Calculated properties

* CuGeBiTe (R3m): DFT-PBEsol lowest ω_opt(Γ) (< 0 if imaginary) 32.40 cm⁻¹
* L10 AuCu (P4/mmm), +2% uniaxial strain along [100]: DFT-PBEsol lowest ω_opt(Γ) (< 0 if imaginary) 145.5 cm⁻¹
* Lu-Ti-Ga compound LuTi2Ga4 (I4/mmm, no. 139), +3.6% uniaxial deformation along [001], cell otherwise fixed: DFT-HSE06 lowest ω_opt(Γ) (< 0 if imaginary) 64.80 cm⁻¹
* HfSi4C5 (P3m1): SevenNet-0 (machine-learned potential) lowest ω_opt(Γ) (< 0 if imaginary) 65.27 cm⁻¹
* ordered Si0.5Ge0.125Sn0.375 (Cmm2, no. 35): DFT-r2SCAN lowest ω_opt(Γ) (< 0 if imaginary) 62.20 cm⁻¹
* La-Co-Al compound La2Co2Al (Immm, no. 71): DFT-PBEsol lowest ω_opt(Γ) (< 0 if imaginary) 77.01 cm⁻¹
* Mg2Pb4S3Se3 (C2/m, no. 12), in the Pb4Cd2S3Se3 lattice: DFT-r2SCAN lowest ω_opt(Γ) (< 0 if imaginary) -102.8 cm⁻¹
* Hg4CdSe2Te3 (Imm2), +0.5% biaxial strain in the (010) plane: Stillinger-Weber (force field) lowest ω_opt(Γ) (< 0 if imaginary) 32.29 cm⁻¹
* Ba2SrPbS4 (barium strontium lead sulfide) (P2/m, no. 10): DFT-PBEsol lowest ω_opt(Γ) (< 0 if imaginary) 41.25 cm⁻¹, direction-averaged optical dielectric constant 6.188, zero-frequency electronic refractive index (directional average) 2.487
* Al2NP (P3m1, no. 156): PET-MAD-S 1.6 (machine-learned potential) lowest ω_opt(Γ) (< 0 if imaginary) 93.15 cm⁻¹
* Cu3Au-type Ni3Sn, biaxially strained by -1.5% in the (001) plane: HSE12 lowest ω_opt(Γ) (< 0 if imaginary) 140.4 cm⁻¹
* Sc-Au-In compound Sc4Au3In (R-3m, no. 166): DFT-HSE06 lowest ω_opt(Γ) (< 0 if imaginary) 19.74 cm⁻¹